| Compound | Space group | Method | Volume [Å³/atom] |
|---|---|---|---|
| monoclinic Ti8Sn2Sb | C2/m | r²SCAN | 18.3 |
| monoclinic Ag7Zn2Ga3 | P2/m | r²SCAN | 16.9 |
| monoclinic C12H19N3O3 | P2_1 | r2SCAN+rVV10 | 8.6 |
| Y3Rh3InSn2 | Amm2 | r²SCAN | 21.0 |